Calculated properties

LiLuPdSi in F-43m was studied in HSE, where its calculated smallest valence-to-conduction band separation at the same k-point equals 1.20 eV and its calculated Eg^SOC equals 0.67 eV.